Simulation summary

Calculations on the aqueous equilibrium [As(H2PO4)(OH)2] ⇌ [As(HPO4)(OH)2]⁻ + H⁺ (ligand, in any protonation state: phosphate) with r2SCAN-D4/SMD//B3LYP-D4 with no outer waters and a literature proton hydration energy (remark: the same calculation in ωB97M-V/SMD missed its lab check; the method's mean absolute error on like measurements is 4.0 log units) yield a pKa (25 °C) of 1.6.
Calculations on the aqueous equilibrium [WO3(OH)]⁻ ⇌ [WO4]²⁻ + H⁺ with ωB97M-V/SMD//B3LYP-D4 with 12 explicit outer waters (remark: this method missed its lab check; the method's mean absolute error on like measurements is 1.6 log units) yield a pKa (25 °C) of 4.1 and a standard-state reaction Gibbs free energy (25 °C) of 23.2 kJ mol⁻¹.
With ωB97M-V/SMD//B3LYP-D4 with 12 explicit outer waters plus a DLPNO-CCSD(T) correction found without them, we obtain for the ionization of the monoanion [CrO3(OH)]⁻ to the dianion [CrO4]²⁻ and H⁺ in aqueous media (remark: the same calculation in ωB97M-V/SMD missed its lab check; the method's mean absolute error on like measurements is 1.9 log units; a large T1 diagnostic) a pKa (25 °C) of 7.7.
Calculations on the aqueous equilibrium [Mo(OH)3(H2O)3]⁺ ⇌ [Mo(OH)4(H2O)2] + H⁺ with ωB97M-V/C-PCM//B3LYP-D4 with no outer waters and a literature proton hydration energy (remark: the same calculation in ωB97M-V/SMD missed its lab check) yield a pKa (25 °C) of -0.7.
Calculations on the aqueous equilibrium [Cu(OH)(H2O)] ⇌ [Cu(OH)2]⁻ + H⁺ with ωB97M-V/C-PCM//B3LYP-D4 with no outer waters and a literature proton hydration energy (remark: the same calculation in ωB97M-V/SMD missed its lab check) yield a pKa (25 °C) of 9.9.
Calculations on the dissociation of aqueous [Al(C3H3O4)(H2O)4]²⁺ into [Al(C3H2O4)(H2O)4]⁺ and H⁺ (ligand, in any protonation state: malonate) with ωB97M-V/C-PCM//B3LYP-D4 with no outer waters and a literature proton hydration energy (remark: the same calculation in ωB97M-V/SMD missed its lab check) yield a pKa (25 °C) of -9.2.
Calculations on the aqueous equilibrium [Ge(C6H6O7)(OH)2(H2O)] ⇌ [Ge(C6H5O7)(OH)2(H2O)]⁻ + H⁺ (ligand, in any protonation state: citrate) with ωB97M-V/SMD//B3LYP-D4 with no outer waters and a literature proton hydration energy (remark: this method missed its lab check; the method's mean absolute error on like measurements is 4.1 log units) yield a pKa (25 °C) of -4.0 and a standard-state reaction Gibbs free energy (25 °C) of -23.1 kJ mol⁻¹.
With ωB97M-V/C-PCM//B3LYP-D4 with no outer waters and a literature proton hydration energy, we obtain for [TiF3(OH)(H2O)2] = [TiF3(OH)2]⁻ + H2O + H⁺ in water (remark: the same calculation in ωB97M-V/SMD missed its lab check) a pKa (25 °C) of 2.9.